Calculated properties

amorphous InGaZnO<sub>4</sub> generated with a cooling rate of 3 K/ps, O atom (bonded to 1 In and 3 Zn; 3.98 Å from the defect) at interstitial H (charge -1; as a hydroxyl; nearest metals Ga at 2.4 Å, Zn at 2.5 Å, Zn at 2.9 Å, Zn at 2.9 Å and Ga at 3.1 Å) / HSE06 on r2SCAN geometries (remark: such values missed their lab check; a learned potential made the glass; metals trap two of the electrons, and in HSE06 such forms are almost never as stable as charge +1) / ¹⁷O quadrupole coupling C_Q (eQV_zz/h): 2.28 MHz